First-principles data

hexagonal Hf2AsP [P6_3/mmc] / r2SCAN meta-GGA / states at the Fermi level: 0.23 per eV per atom
La5Ir2Sb [I4/mcm] / r2SCAN meta-GGA / states at the Fermi level: 0.78 per eV per atom
VCu [P21/m] / r2SCAN meta-GGA / states at the Fermi level: 0.51 per eV per atom
orthorhombic Co4Pt [Imma] / r2SCAN meta-GGA / states at the Fermi level: 0.63 per eV per atom
Fr2TlCuBr6 [Fm-3m] / r²SCAN+rVV10 / states at the Fermi level: 0.30 per eV per atom
LaAu2ZnSi [I-4m2] / r2SCAN meta-GGA / states at the Fermi level: 0.39 per eV per atom
orthorhombic Hf5Ru6Al [Immm] / r2SCAN meta-GGA / states at the Fermi level: 0.19 per eV per atom
orthorhombic Mn2Pd3Pt3 [Pmmm] / r2SCAN meta-GGA / states at the Fermi level: 0.84 per eV per atom